With HSE06, we obtain for antimony replacing tellurium (site 5 of 6) in triclinic CdMg3Te6Zn2 (space group No. 1) (1 in 24) a calculated widest gap near the Fermi level of 1.238 eV, a calculated gap between filled and empty levels of 0.673 eV, a net spin moment of the cell of 1 μB and a largest spin moment on one atom of 0.302 μB.